{"compound": "LaTaO4", "space_group": "P2_1/c", "method": "r²SCAN", "computed band gap volume deformation potential [eV]": -0.21, "pressure coefficient of the energy gap (dE_g/dp) [meV per GPa]": 1.6, "computed change in the minimum direct gap per unit volumetric strain [eV]": -0.16}
{"compound": "BeGeN2", "space_group": "P-4m2", "method": "r²SCAN+rVV10", "computed band gap volume deformation potential [eV]": -0.05, "pressure coefficient of the energy gap (dE_g/dp) [meV per GPa]": 0.3, "computed change in the minimum direct gap per unit volumetric strain [eV]": -0.05}
{"compound": "RbBaTiTaO6", "space_group": "R3m", "method": "r²SCAN", "computed band gap volume deformation potential [eV]": 6.86, "pressure coefficient of the energy gap (dE_g/dp) [meV per GPa]": -59.9, "computed change in the minimum direct gap per unit volumetric strain [eV]": 6.86}